crystal, space group, method, exfoliation energy per unit area [meV/Å^2]
AsO2, Pnma, r2SCAN+D4, 55.9